First-principles data

| crystal | space group | system | theory | remark | surface energy per unit area [J m-2] |
|---|---|---|---|---|---|
| MgSc2In | Pmmm | (110) surface, 7.7 Å film | DFT (PBEsol) | - | 1.2 |
| Pd5Zn6 | C2/m | (110) surface, 10.5 Å film | PET-OMat-S (machine-learned potential) | - | 1.1 |
| GdGeSc(100) slab | I4/mmm, #139 | film thickness 4.2 Å | DFT (PBEsol) | - | 1.2 |
| NbSnTi2(010) slab | Cmcm, #63 | film thickness 9.6 Å | DFT (r2SCAN) | - | 1.7 |
| YCo2Ga2 | I4/mmm | (100) surface, 8.0 Å film | hybrid DFT (HSE06) | doubtful: it includes the strain energy of another functional's geometry | 2.0 |
| Cu2NiRh(010) slab | C2/m, #12 | film thickness 5.1 Å | hybrid DFT (HSE06) | doubtful: it includes the strain energy of another functional's geometry | 1.4 |
| GeV5(100) slab | Cmmm, #65 | film thickness 8.2 Å | DFT (PBEsol) | - | 2.6 |
| CaIn7Ir2(100) slab | I4/mmm, #139 | film thickness 4.6 Å | DFT (r2SCAN) | - | 0.9 |
| Al3Pd(100) slab | Pnma, #62 | film thickness 6.7 Å | hybrid DFT (HSE06) | doubtful: it includes the strain energy of another functional's geometry | 1.2 |
| BaO6PdSb(11-20) slab | P312, #149 | film thickness 7.9 Å | MACE-MPA-0 (machine-learned potential) | - | 0.9 |
| orthorhombic perovskite CoLuO3(100) slab | - | film thickness 10.8 Å | CHGNet 0.3.0 (machine-learned potential) | - | 0.8 |
| AgAl(001) slab | Fd-3m, #227 | film thickness 4.0 Å | r2SCAN+D4 | - | 1.3 |